Computed values

Experiment gives unstrained MgSiO3 (enstatite, Pbca) a band gap of 8.8 eV (300 K, normal-incidence specular reflectance). With HSE06@PBE, we obtain for akimotoite (MgSiO3) (R-3) (-1.5% biaxial strain in the (0001) plane) a calculated direct band gap of 8.560 eV.